DFT-PBEsol predicts that substitutional Se on the P site (site 1 of 5) in Ga6P5As [No. 156] (1 in every 15 substituted) has a substitution energy of 0.7 eV.
DFT (LDA) predicts that BaCaF2Cl2 [No. 99] has a lattice constant a of 4.042 Å and a lattice constant c of 6.907 Å.
DFT-PBE gives a neutral Se interstitial in ordered ZnSe0.5Te0.5 [No. 156] (36-atom simulation cell, with respect to the elemental phases) a formation energy of 1.5 eV.
DFT-r2SCAN gives substitutional Sb on the Nb site (site 4 of 5) in Zr2TaNb5N5 [No. 25] (1 in every 10 substituted) a substitution energy of 4.3 eV.